With r2SCAN, we obtain for orthorhombic Tl2CuNbS4 (Fddd, No. 70) a net magnetization of 0.00 μB per atom.
With r2SCAN+rVV10, we obtain for rhombohedral KZn4As2P (R-3m, No. 166) a net magnetization of 0.00 μB per atom.
Calculations on trigonal Ti6Pb2O (P-3m1, No. 164) with r2SCAN (remark: the magnetic order is undecided) yield a net magnetization of 0.00 μB per atom.
Calculations on monoclinic Sr3Zn2Sb4 (C2/m, No. 12) with r2SCAN yield a net magnetization of 0.00 μB per atom.